First-principles data

Ac3P2S (space group Immm) | r²SCAN | net magnetic moment 0.0 μB per atom
TiNbO4 (space group Cmmm), (100) face | r²SCAN | adsorption energy of whole CH4 in r2SCAN -0.18 eV